bare TiN(100) surface, reaction Co(iPr-amd)2 → C16H33CoN4* + H* (by C-H scission, with the H going to the surface's N; Co(iPr-amd)2 = bis(N,N'-diisopropylacetamidinato)cobalt), simulation cell cross-section 1.78 nm² by rev-vdW-DF2//r2SCAN+rVV10 (remark: r2SCAN+rVV10 missed its lab check on barriers; the adsorbed molecule has a nearly broken bond) -> activation barrier relative to the adsorbed state 1.12 eV
hexagonal-phase La$_{2}$O$_{3}$(0001) hydroxylated to 10.0 OH groups/nm², reaction O-H* + RuO4 → O-RuO3(OH)*, simulation cell cross-section 1.20 nm² by optB88-vdW//r2SCAN+rVV10 (remark: r2SCAN+rVV10 missed its lab check on barriers; an electron probably moves on adsorption; its electronic state is in doubt; the slab has a lower form; the surface has many forms, and lower ones may exist) -> activation barrier relative to the adsorbed state 0.53 eV
clean (0001) facet of Ru, reaction Ni(dmap)2 → Ni(dmap)* + dmap* (Ni(dmap)2 = bis(1-dimethylamino-2-propoxo)nickel), simulation cell cross-section 1.57 nm² by r2SCAN+rVV10 (remark: this method missed its lab check on barriers; the adsorbed molecule has a nearly broken bond; the saddle may be that of another motion) -> activation barrier relative to the adsorbed state 0.29 eV
(101)-oriented α-cristobalite SiO$_{2}$ capped with 4.9 Cl atoms per nm² of surface, reaction RuCp2 → Ru(C5H5)* + C5H5* (opening one of the surface's Si-O bonds; RuCp2 = bis(cyclopentadienyl)ruthenium), simulation cell cross-section 1.63 nm² by HSE06-D3(BJ)//r2SCAN+rVV10 (remark: r2SCAN+rVV10 missed its lab check on barriers; other bonds change too) -> activation barrier relative to the adsorbed state 5.91 eV, energy of the transition state with respect to the separated reactants 5.37 eV
amorphous Al2O3 with 7.2 OH per nm², reaction O-H* + SiPh(OMe)3 → O-SiPh(OMe)2* + MeOH (SiPh(OMe)3 = trimethoxy(phenyl)silane), 2.22 nm² cell by r2SCAN+rVV10 (remark: this method missed its lab check on barriers; a higher saddle may lie on the way; an unconfirmed saddle; one patch of a glass that a learned potential made; the saddle may be that of another motion; the slab has a lower form) -> activation barrier relative to the adsorbed state 1.14 eV, energy of the transition state with respect to the separated reactants -0.53 eV
bare NiSi(010) surface, indexed in Pnma with b as the shortest axis, reaction [C6H5N]H* + Ru(EtCp)2 → [C6H5N]Ru(EtCp)* + EtCpH (Ru(EtCp)2 = bis(ethylcyclopentadienyl)ruthenium) at a full inhibitor layer of aniline (bound by aniline → C6H6N* + H*; 2.7 per nm²), less one molecule per cell,, simulation cell cross-section 1.13 nm² by rev-vdW-DF2//r2SCAN+rVV10 (remark: not checked against measurements; crowded by its periodic images; from a constrained structure, not a true saddle; the slab has a lower form) -> activation barrier relative to the adsorbed state 4.06 eV
clean (110) facet of Mo, reaction MoCp2H2 → MoH(C5H5)2* + H* (MoCp2H2 = bis(cyclopentadienyl)dihydridomolybdenum) at a full inhibitor layer of acetic acid (bound by AcOH → C2H3O* + O* + ½ H2; 3.9 per nm²), simulation cell cross-section 1.54 nm² by rev-vdW-DF2//r2SCAN+rVV10 (remark: not checked against measurements; a higher saddle may lie on the way; a spectator ligand has slipped on or left its metal) -> activation barrier relative to the adsorbed state 0.88 eV
amorphous TiO$_{2}$ surface bearing 4.1 OH groups per nm², reaction Mo(C6H6)2 → Mo(C6H6)* + C6H6, simulation cell cross-section 1.46 nm² by HSE06-D3(BJ)//r2SCAN+rVV10 (remark: r2SCAN+rVV10 missed its lab check on barriers; a lower path may exist; a spin crossing wasn't calculated; an electron probably moves on adsorption; one patch of a glass that a learned potential made; the adsorbed molecule is an ion; the saddle covers only part of the step; the saddle may be that of another motion) -> activation barrier relative to the adsorbed state 0.87 eV
clean (111) facet of Pt, reaction Ru(EtCp)(NC4H4) → Ru(NC4H4)* + EtCp* (Ru(EtCp)(NC4H4) = (ethylcyclopentadienyl)(pyrrolyl)ruthenium), simulation cell cross-section 1.07 nm² by optB88-vdW//r2SCAN+rVV10 (remark: r2SCAN+rVV10 missed its lab check on barriers; a lower, reacted state exists; crowded by its periodic images; its electronic state is in doubt) -> activation barrier relative to the adsorbed state 0.96 eV
2×1 reconstruction of the Si$_{0.5}$Ge$_{0.5}$ (100) surface terminated with one hydrogen per dimerized atom, reaction MoOCl4 → MoOCl3* + Cl* (opening one of the surface's Si-Ge bonds), simulation cell cross-section 1.22 nm² by HSE06-D3(BJ)//r2SCAN+rVV10 (remark: r2SCAN+rVV10 missed its lab check on barriers; a lower path may exist; a spin crossing wasn't calculated; a structure isn't fully relaxed; an electron probably moves on adsorption; its electronic state is in doubt; one random arrangement of the alloy; other bonds change too) -> activation barrier relative to the adsorbed state 0.77 eV
amorphous HfO2 with 6.7 OH per nm², reaction SiMe3(NEt2) → SiMe3* + NEt2* (with one of the surface's OH pulled off it and onto the Si, so that the unit has no bond to the surface; SiMe3(NEt2) = (diethylamino)trimethylsilane), 1.19 nm² cell by rev-vdW-DF2//r2SCAN+rVV10 (remark: r2SCAN+rVV10 missed its lab check on barriers; one patch of a glass that a learned potential made) -> activation barrier relative to the adsorbed state 1.71 eV, energy of the transition state with respect to the separated reactants 0.79 eV
hydroxylated monoclinic ZrO2(-111), with 4.5 bridging OH per nm², carrying the product of O-H* + MoO2(acac)2 → O-MoO2(acac)* + Hacac, reaction MoO2(acac)* + H2 → MoHO(OH)(acac)*, 1.33 nm² cell by ωB97M-V//r2SCAN+rVV10 (remark: not checked against measurements) -> activation barrier relative to the adsorbed state 1.63 eV, energy of the transition state with respect to the separated reactants 1.44 eV, adsorbed-product state energy with respect to the isolated reactants 0.24 eV